Within PET-OMAD-S (machine-learned potential), KLiTlBi (R3m) (remark: without LO-TO splitting) is found to have a highest optical phonon frequency at Γ of 322 cm-1.
TiNbBi (P4/nmm) was studied in PBEsol (remark: without LO-TO splitting), where its highest optical phonon frequency at Γ equals 264 cm-1.
Within MACE-MPA-0 (machine-learned potential), RhCu5Ir3 (Imm2) (remark: without LO-TO splitting) is found to have a highest optical phonon frequency at Γ of 199 cm-1.
cubic aluminum monophosphide was studied in r2SCAN (remark: without LO-TO splitting), where its highest optical phonon frequency at Γ equals 439 cm-1. In the lab, AlP (F-43m) shows a zone-centre TO phonon of 439.4 cm⁻¹ (zincblende, single crystal).
Within rigid-ion Morse (force field), strontium monoaluminate (P2$_1$/m) (remark: without LO-TO splitting) is found to have a highest optical phonon frequency at Γ of 819 cm-1.
Within SevenNet-l3i5 (machine-learned potential), La$_2$Y$_3$LuO$_9$ (P3m1) (remark: without LO-TO splitting) is found to have a highest optical phonon frequency at Γ of 579 cm-1.
Within PET-OMat-S (machine-learned potential), AgAl$_2$AsSe$_2$ (I$\bar{4}$m2) (remark: without LO-TO splitting) is found to have a highest optical phonon frequency at Γ of 381 cm-1.
Within SevenNet-0 (machine-learned potential), Pt5Au3 (R-3m) (remark: without LO-TO splitting) is found to have a highest optical phonon frequency at Γ of 135 cm-1.
Within SevenNet-l3i5 (machine-learned potential), YFe$_2$CoC (P4/mmm) (remark: without LO-TO splitting) is found to have a highest optical phonon frequency at Γ of 450 cm-1.
MnNiS$_2$O$_8$ (P$\bar{3}$m1) was studied in MACE-MPA-0 (machine-learned potential) (remark: without LO-TO splitting), where its highest optical phonon frequency at Γ equals 1167 cm-1.
Within EAM (force field), FeCo$_4$Ni$_2$Pd (Pm) (remark: without LO-TO splitting) is found to have a highest optical phonon frequency at Γ of 305 cm-1.
Within PET-OMat-S (machine-learned potential), Sn$_7$S$_5$Se$_2$ (R$\bar{3}$m) (remark: without LO-TO splitting) is found to have a highest optical phonon frequency at Γ of 216 cm-1.